Simulation summary

| compound | case | method | remark | result |
|---|---|---|---|---|
| HF adsorbed on bare bixbyite In2O3(111) | coverage 0.56 per nm², intact | HSE06-D3//r²SCAN+rVV10 | not checked against measurements; at best metastable, as a reacted form is lower in r2SCAN+rVV10 | E_ads (negative for stable adsorption) -0.23 eV |
| amorphous SiO2 with 4.1 OH per nm² | etch step (*O)2SiF2 + H2S(g) → (*O)SiF2(SH) + *OH (H2S breaking the Si-O back bond; once the site has reacted with 1 HF), at the Si that starts bonded to F at 1.57, F at 1.58, O at 1.60 and O at 1.61 Å, whose 1.61 Å bond breaks, 1.45 nm² cell | r²SCAN+rVV10 | one patch of a glass that a learned potential made; one site of one small amorphous model; the surface is metastable, as it has a lower form; charges from the smooth valence density | QTAIM charge of the reacting Si atom in the transition state 3.18 e; QTAIM charge of the reacting O atom in the transition state -1.54 e; QTAIM charge of the reacting S atom in the transition state -0.52 e; QTAIM charge of the reacting H atom in the transition state 0.55 e |